With r2SCAN, we obtain for an In atom (bonded to 6 O; to 5 O without the defect; 3.95 Å from the defect) at interstitial H (charge -1; as H on metal; nearest metals Ga at 1.6 Å, Zn at 2.3 Å, Zn at 2.5 Å, In at 3.1 Å and Ga at 3.1 Å) in amorphous InGaZnO4 (cooled at 270 K/ps) (remark: not checked against measurements; a learned potential made the glass; usually not the lowest form at this charge; without the cell's charged background, about 0.2 eV higher per unit of positive charge; with the core hole its sign may differ) an initial-state In 1s core-level binding energy shift relative to the In average in the defect-free film of -0.18 eV and an In 1s binding energy shift without final-state effects, relative to the same atom in the absence of the defect of -0.11 eV.